Calculated properties

CrB-type tantalum monoboride, relaxed using the r2SCAN functional, c the shortest axis and b the longest by r2SCAN with spin–orbit coupling => ballistic conductance per area (across the (001) plane) 0.485 ×10¹⁵ S/m², ballistic conductance per area (across the (100) plane) 0.383 ×10¹⁵ S/m², ballistic conductance per area (across the (010) plane) 0.478 ×10¹⁵ S/m², ballistic conductance per area (across the (110) plane) 0.399 ×10¹⁵ S/m², ballistic conductance per area (across the (101) plane) 0.426 ×10¹⁵ S/m², ballistic conductance per area (across the (011) plane) 0.487 ×10¹⁵ S/m²